DFT results

Calculations on K$_4$Li$_2$TiGe$_4$O$_{13}$ [P4nc] with r2SCAN meta-GGA yield an E$_{form}$ of -2.18 eV/atom.